At the GGA-PBEsol level, the monoclinic SrBiO2Br (010) surface in #11 (6.4 Å film) (remark: doubtful: the cell's symmetry or starting geometry may have kept it from a lower structure) shows an electron affinity of 2.06 eV.

At the vdW-DF3-opt2 level, the tetragonal YSc2In2N5 (110) surface in #139 (9.3 Å film) shows an electron affinity of 3.87 eV.

At the r²SCAN level, the orthorhombic VBiO3 (100) surface in #62 (8.4 Å film) shows an electron affinity of 3.61 eV.

According to GGA-PBEsol, the orthorhombic cadmium(II) telluride (010) surface in #61 (9.2 Å film) has an electron affinity of 3.77 eV. Measurements on CdTe (zinc blende, F-43m) find an electron affinity of 4.3 eV.

According to PBEsol+D3, the hexagonal CsZnAs (11-20) surface in #187 (10.6 Å film) has an electron affinity of 2.31 eV.

According to r2SCAN+D3(BJ)-ATM, the monoclinic rubidium trichlorostannate (100) surface in #11 (5.5 Å film) has an electron affinity of 2.87 eV.

At the GGA-PBEsol level, the monoclinic CaHOAt (010) surface in #12 (6.2 Å film) shows an electron affinity of 2.30 eV.

At the r²SCAN level, the monoclinic CsCu2Cl2I (100) surface in #11 (7.1 Å film) shows an electron affinity of 1.93 eV.

At the TASK level, a (100) surface slab of K2CdSiTe4 (about 13 Å thick (on the ordered crystal's own axes), with S for the outermost Te) shows an electron affinity of 2.61 eV.

At the HSE level, the trigonal Ga3NPSb (11-20) surface in #156 (3.7 Å film) shows an electron affinity of 3.28 eV.

At the LDA level, the (010) surface of Tl2Cu2ZrS4 in C2/m (3.7 Å film) shows an electron affinity of 4.50 eV.

According to GGA-PBEsol, the rhombohedral YBiO3 (0001) surface in #148 (14.8 Å film) has an electron affinity of 3.90 eV.

At the HISS+SOC level, the tetragonal BaCuSeF (100) surface in #129 (4.2 Å film) shows an electron affinity of 2.33 eV.

According to SOGGA, the orthorhombic Ba3GeO (100) surface in #62 (15.1 Å film) has an electron affinity of 1.62 eV.

According to r2SCAN+D4, the monoclinic MgCd2Zn2S5 (010) surface in #8 (5.9 Å film) has an electron affinity of 3.49 eV.

At the GGA-PBEsol level, the NiAs-type magnesium telluride (11-20) surface in #194 (10.5 Å film) shows an electron affinity of 4.20 eV.